{"compound": "trigonal La3Cu8Zn", "space_group": "No. 156", "system": "neutral La monovacancy (next to 12 Cu, 1 La and 3 Zn), 36-atom cell, from the pure elements", "method": "HSE06", "remark": "doubtful: it includes the strain energy of another functional's geometry", "defect formation energy [eV]": 1.34}